Formula, Space group, System, Functional, Result
Nb2SeS, Pmm2, 2 + 2 superlattice, PBEsol, DOS near EF (about ±0.4 eV) 0.635 states/eV per atom
WFeCo4 intermetallic, "F-43m, cubic", -, LDA (VWN), DOS near EF (about ±0.4 eV) 1.373 states/eV per atom; spin polarization near the Fermi level -44.46 %; largest atomic spin magnetic moment 2.347 μ_B